Computed values

HSE06 ΔSCF on r2SCAN+rVV10 geometries predicts that a surface Ga atom (bonded to 5 O; 1.7 Å below the adsorbate-free surface's top heavy atom) beside reacted AlMe2Cl (split into CH3AlCl (on Ga and O) and CH3 (on Ga)) on bare β-Ga₂O₃ (010) surface (coverage 0.73 per nm²) (remark: its lab check passed, but had no case like this; the surface is metastable, as it has a lower form; its calibration, in a metal, may not carry over; other products may be lower) has a BE(Ga 2p3/2) relative to E_vac of the surface prior to adsorption (single-line experimental calibration) of 1123.72 eV.
HSE06 ΔSCF on r2SCAN+rVV10 geometries predicts that a surface Ga atom (bonded to 3 N, and to O of the adsorbate; 0.1 Å above the adsorbate-free surface's top heavy atom) beside reacted RuO4 (split into O3Ru (on Ga and N) and O (on Ga)) on bare GaN(10-10) (coverage 1.01 per nm²) (remark: its lab check passed, but had no case like this; its calibration, in a metal, may not carry over; other products may be lower; less sure, as electrons probably drifted into a level that the hole pulls down) has a BE(Ga 2p3/2) relative to E_vac of the surface prior to adsorption (single-line experimental calibration) of 1122.48 eV.